## monoclinic HfO<sub>2</sub> (No. 14), Ba<sub>Hf</sub>–Va<sub>O</sub> complex, on the O site with 3 Hf neighbours at a mean 2.08 Å, net spin 0 μB at charge +2 and 1 μB at charge +1
HISS results
remark: one charge is never the lowest (negative U); such values missed their lab check
vertical transition energy for radiative electron capture, initial charge state +2: 0.31 eV

## 4H-SiC, Si<sub>C</sub>–O<sub>i</sub> complex, on the quasi-cubic site of C, net spin 1 μB at charge +1 and 0 μB at charge 0
r²SCAN results
remark: one charge is never the lowest (negative U); such energies were too low in their lab check
vertical transition energy for radiative electron capture, initial charge state +1: 1.02 eV
vertical excitation energy from the defect level to the CBM, initial charge state 0: 2.43 eV
vertical emission energy for radiative hole capture at charge state 0: 0.18 eV
vertical photoionization energy for hole emission from charge state +1: 1.59 eV

## HfZrO<sub>4</sub> (hafnium zirconium oxide) (No. 7), Sc<sub>Hf</sub>–Va<sub>O</sub> complex, on the O site with 2 Hf + 1 Zr neighbours at a mean 2.11 Å, net spin 1 μB at charge -2 and 0 μB at charge -3, in a metastable form at charge -2
HSE results
remark: the pair isn't bound at some charges; the host also self-traps holes; such energies were too low in their lab check
vertical emission energy for radiative hole capture at charge state -3: 4.23 eV

## β-Ga<sub>2</sub>O<sub>3</sub> (No. 12), Bi<sub>Ga</sub> center, on the Ga site with 6 O neighbours at a mean 2.00 Å, net spin 1 μB at charge +1 and 0 μB at charge 0
HSE results
remark: the host also self-traps holes; such energies were too low in their lab check
vertical emission energy for radiative hole capture at charge state 0: 1.14 eV
vertical photoionization energy for hole emission from charge state +1: 3.10 eV